formula & space group & theory & volume [Å³ per atom] \\
\hline
Al4Ag8Y & I4/mmm, no. 139 & DFT-r2SCAN & 17.6 \\
Nb35MgN18 & Cm, no. 8 & DFT-r2SCAN & 13.5 \\
Mo2BiCsO8 & Pccm, no. 49 & DFT-r2SCAN & 16.9 \\
NbAlSrBaO6 & F-43m, no. 216 & DFT-r2SCAN & 12.3 \\
Ti2Ge3Si & C2221 & DFT-r2SCAN & 15.3 \\
BaAu2SnSe4 & I222 & DFT-r2SCAN & 29.8 \\
Zn4Be12PoSe15 & Cm & r²SCANh & 18.9 \\
ReTe3 & Im-3 & r²SCAN+rVV10 & 26.8 \\
HfVO3 & R-3 & DFT-HSE06 & 11.8 \\
Ga3AlO4F4 & C2 & optB86b-vdW & 10.9 \\
GaBeHgCuTe4 & I-4, no. 82 & r²SCAN+rVV10 & 27.3 \\
Pb2Na4Si3O12 & R-3c, no. 167 & DFT-r2SCAN & 13.1 \\
Sc3Ge6SbTe12 & C2/m, no. 12 & r²SCAN+rVV10 & 29.1 \\
orthorhombic Bi2SiO5 & Cmc2_1, no. 36 & r²SCAN+rVV10 & 13.7 \\
Pd8Ba8O23 & P-1, no. 2 & r²SCAN+U & 15.4 \\
CaKAs & P4/nmm, no. 129 & DFT-r2SCAN & 33.3 \\
MgV2Si4O11HF & P1, no. 1 & r²SCAN+U & 11.7 \\
BeSiAs2 & P-4m2, no. 115 & r²SCAN+rVV10 & 18.8 \\
Hg2TlI & Cmcm & r²SCAN+rVV10 & 32.9 \\
V3Mn3O8 & P-1, no. 2 & DFT-r2SCAN & 10.9 \\
Sr4GeTe2 & I-42d, no. 122 & r²SCANh & 34.5 \\
AcO & R3m, no. 160 & r²SCAN+rVV10 & 23.0 \\
ZnCuNaTe2 & P3m1, no. 156 & DFT-HSE06 & 26.1 \\
Cs2CuV2O8 & P21 & r²SCAN+U & 19.0 \\